Compound & Symmetry & System & Method & Remark & Substitutional energy [eV] \\
\hline
rhombohedral Cu4GaP10 & R3m, #160 & Ag_Cu (6-fold site), 1 in 8 & GGA-PBEsol & - & 0.1 \\
hexagonal yttria & P-3m1, #164 & Gd_Y, 1 in 18 & GGA-PBEsol & - & 0.2 \\
trigonal niobium monosulfide & P3m1, #156 & Mo_Nb, 1 in 18 & GGA-PBEsol & - & 1.3 \\
Ge3Si7C2 & P3m1 & In substituting for Ge (next to 1 Ge and 3 Si), 1 in 12 & GGA-PBEsol & - & 1.4 \\
1T-tin diselenide & - & Pd_Sn, 1 in 9 & r2SCAN+rVV10 & - & 0.3 \\
orthorhombic WPd4Au & Pmmm, #47 & Li_Pd (next to 4 Au, 7 Pd and 1 W), 1 in 24 & r2SCAN+rVV10 & - & -0.4 \\
Ni2AuSn4 & R-3m & Pd substituting for Au, 1 in 4 & HSE & - & -0.9 \\
monoclinic BaGaP2O8 & C2/m, #12 & S_P, 1 in 8 & r2SCAN+D4 & doubtful: it includes the strain energy of another functional's geometry & 1.1 \\
monoclinic CaNi4Au8 & C2/m, #12 & Cu_Au (14-fold site), 1 in 16 & GGA-PBEsol & - & 0.3 \\
monoclinic Pd7ZnAs2Te2 & C2/m, #12 & Pt_Pd (6-fold site), 1 in 28 & r²SCAN & - & -0.1 \\
TaW6Mo & Cmmm & Cr substituting for Mo, 1 in 4 & SevenNet-l3i5 (machine-learned potential) & - & 0.3 \\
RuCuO4 & Pnc2 & Sn substituting for Ru, 1 in 4 & r²SCAN & doubtful: a missing or small moment may come from starting with too little spin, or none & -0.5 \\
trigonal Zr6AuBi2 & P31m, #157 & Nb_Zr (11-fold site), 1 in 18 & PET-OMat-S (machine-learned potential) & - & 1.1 \\
trigonal ordered Mg1.5Zn0.5IrSi & P3m1, #156 & Cu_Mg (next to 4 Ir, 4 Mg and 3 Si), 1 in 12 & GGA-PBEsol & - & 0.6 \\
HfPtAl & P-62c & Ni substituting for Pt (9-fold site), 1 in 12 & PET-OMat-S (machine-learned potential) & - & 1.3 \\
orthorhombic MnAu2 & Pnma, #62 & Mo_Mn, 1 in 8 & HSE & doubtful: it includes the strain energy of another functional's geometry & 2.2 \\
orthorhombic Cd2GeAs4 & Pnma, #62 & Cu_Ge, 1 in 4 & r²SCAN & doubtful & 1.6 \\
Cr2AlC MAX phase & P63/mmc & Pd substituting for Cr, 1 in 16 & r²SCAN & doubtful: the cells may be in different spin or electronic states, so their differences needn't come from the stated change & -0.5 \\
tetragonal platinum(II) sulfide & - & Zr_Pt, 1 in 16 & optB88-vdW & doubtful: it includes the strain energy of another functional's geometry & -1.7 \\
tetragonal ordered Mg0.5Zn0.5SiP2 & I-4, #82 & As_P, 1 in 16 & r2SCAN+D3(BJ) & - & 0.3 \\
delafossite PdCoO2 & - & Lu_Pd, 1 in 7 & r2SCAN+SOC & - & -4.1 \\
orthorhombic Pd8AuZn2 & Immm, #71 & Ni_Zn, 1 in 6 & r²SCAN & doubtful & 1.6 \\
RbCoCl3 & P63/mmc & Cu substituting for Co, 1 in 6 & GGA-PBEsol & - & 0.2 \\
Mn2AlB2 MAB phase & Cmmm & Mg substituting for Al, 1 in 5 & r2SCAN+rVV10 & doubtful: it includes the strain energy of another functional's geometry & 1.0 \\
monoclinic NbSi2C3 & Cm, #8 & N_C (next to 2 Nb and 2 Si), 1 in 15 & r²SCAN & - & -1.9 \\
orthorhombic trivanadium heptoxide & Pmmn, #59 & N_O (site 1 of 3), 1 in 28 & r2SCAN+D3(BJ) & - & 3.8 \\
orthorhombic La2CuGa4Al3 & C222, #21 & Si_Ga (site 2 of 3), 1 in 12 & PET-OMAD-S (machine-learned potential) & - & 0.3 \\
monoclinic ordered Sc0.2In0.8N & Cm, #8 & Si_In (site 4 of 4), 1 in 12 & PET-OMat-S+D3(BJ) (machine-learned potential) & - & -2.6 \\
monoclinic Cs2Tl3Br5 & C2/m, #12 & Pb_Tl (6-fold site), 1 in 9 & GGA-PBEsol & - & 1.4 \\
monoclinic TaMoS3Se & Cm, #8 & F_S (site 1 of 3), 1 in 18 & r²SCAN & doubtful: it includes the strain energy of another functional's geometry & -2.1 \\
monoclinic Y4GeBiSe2 & P2/m, #10 & P_Bi, 1 in 4 & HSE & - & -1.9 \\
TiAl3-type Pd3In & - & Ag_Pd (site 1 of 2), 1 in 24 & optB86b-vdW & doubtful: it includes the strain energy of another functional's geometry & 0.2 \\